First-principles data

According to PBE, an atomically thin sheet of SnZrS$_4$ has an E$_{vac}$ − E$_{CBM}$ of 6.18 eV.

According to PBE, a Pt substitutional on Ni ($\mathrm{Pt_{Ni}}$) (next to 8 Ni and 4 Si) in GaNi$_6$Si (P4/mmm, #123) (with 16.7% platinum) has a total spin magnetic moment of the cell of 0.808 μ_B and a maximum site-projected spin moment of 0.177 μ_B.

At the PBEsol level, the (110) surface of AlMn (P4/mmm, #123) (7.7 Å thick) shows a surface energy σ of 2.19 J/m².

According to rSCAN, the (100) surface of ordered Ga$_{0.4}$Al$_{0.6}$As (I-4m2, #119) (8.1 Å thick) has a VBM depth below vacuum of 5.54 eV.